Al2 Ir1 Mn1 (P4/mmm, No. 123) (on the lattice of MnNiAl2) was studied in rVV10, where its DOS within ~0.2 eV of EF equals 0.508 states/eV per atom, its average Fermi velocity equals 4.577 10⁵ m/s, its spin polarisation of the electronic states near the Fermi level equals -65.34 % and its maximum atom-resolved spin moment equals 1.434 μ_B.